Calculated properties

Q: What does optB88-vdW give for TeSe₃ (R3̄c)?
A: The cell volume per atom is 25.9 Å³/atom.

Task: estimate the r²SCAN+D3(BJ) result for Sn₂GeS₃Se₃ (P3m1).
Answer: CBM effective mass 0.44 m0

Q: What does HSE06 give for Zn₂Hg₂CdSe₅ (R3m) (+1.2% biaxial strain in the (0001) plane)?
A: The theoretical E_g^dir is 0.803 eV.

Q: What does PBEsol give for AlHf₄SiC₂ (P6̄m2) (remark: without LO-TO splitting)?
A: The maximum zone-center phonon frequency (no LO-TO splitting) is 603 cm^-1.